Computed values

| Formula | Symmetry | System | Functional | Directional harmonic mean hole mass ⟨1/mh*⟩⁻¹ [mₑ] | Strain energy [meV per atom] | Mean in-plane stress (negative in compression) [GPa] |
|---|---|---|---|---|---|---|
| ordered Ga0.8Al0.2P0.8As0.2 | Imm2, orthorhombic | (001) biaxial strain, ε = +1.6% | PBEsol | 0.202 | 4.053 | 2.014 |